monoclinic Ag$_2$As$_3$Li$_7$ (space group Cc) by r²SCAN+rVV10 => formation enthalpy -0.60 eV/atom
monoclinic ordered Hf$_{2.5}$Zr$_{0.5}$S$_4$ (space group Cm) by r2SCAN => formation enthalpy -1.71 eV/atom
Sr2Ca2NiFeMo2O12 (space group P21/c) by r2SCAN => formation enthalpy -2.54 eV/atom
(100)-oriented orthorhombic GaGeSi$_2$W$_2$ surface (space group Aem2) by r2SCAN => surface energy 1.79 J/m2
(112)-oriented tetragonal AuFe$_4$Pt$_3$ surface (space group I4/mmm) by r2SCAN => surface energy 1.94 J/m2
hexagonal CTa$_2$ (space group P6$_3$/mmc) by r2SCAN => formation enthalpy -0.27 eV/atom [measured: CTa2 (P-3m1): formation enthalpy -51 kcal/mol (298 K)]
Hf2Nb3C2 (space group I4/mmm) by r2SCAN => surface energy of the most stable facet and termination 2.06 J/m2, work function Φ for the most stable facet and termination 4.16 eV
orthorhombic AlIn$_2$Mg$_3$P$_3$SSe$_2$ (space group Pmc2$_1$) by r²SCAN+rVV10 => cell volume per atom 24.2 Å³ per atom